Simulation summary

Within WC, trigonal Mg$_{2}$CdZn$_{3}$Se$_{6}$ [P3m1, trigonal] ((11-20) plane strained biaxially by -1%) is found to have a hole effective mass (harmonic mean over directions) of 0.413 m0, an E$_{strain}$ of 1.236 meV per atom and an average in-plane stress (σ$_{xx}$ + σ$_{yy}$)/2 (tensile > 0) of -0.774 GPa.
hexagonal Cu$_{3}$V$_{2}$Sb$_{4}$ [P6$_{3}$/mmc, hexagonal] was studied in DFT (r2SCAN), where its lattice parameter along the a axis equals 8.520 Å, its c equals 5.258 Å, its calculated density equals 7.833 g/cm3, its mean nearest-neighbor separation equals 2.622 Å, its minimum distance from Cu to its nearest neighbors equals 2.629 Å and its longest Cu–neighbour distance in the first coordination sphere equals 2.860 Å.
tetragonal PbSn [I-4m2, tetragonal] was studied in rSCAN, where its calculated E$_{g}$ equals 0.0 eV.
Within SCAN, cubic OsCo [Pm-3m, cubic] (fixed FeCo cell) is found to have an electronic DOS in a window of about ±0.2 eV centered on the Fermi energy of 0.746 states/eV per atom, a Fermi-surface average of v$_{F}$ of 5.998 10⁵ m/s, a degree of spin polarisation around E$_{F}$ of -45.60 % and a largest local spin magnetic moment μ$_{spin}$ of 1.551 Bohr magnetons.